DFT results

DFT (r2SCAN) run on TiB2 (P6/mmm, No. 191), N bound to the B vacancy, N next to 3 B finished: shortest N-B distance = 1.71 Å, distance of N from the nearest ideal B site (a vacated one) = 0.00 Å